Computed values

gaseous Mg(SiMe3)2 (name: bis(trimethylsilyl)magnesium) was studied in ωB97X-D3(BJ), where its magnesium–silicon distance (centre to ligand) equals 2.586 Å and its θ_Si-Mg-Si equals 180 °.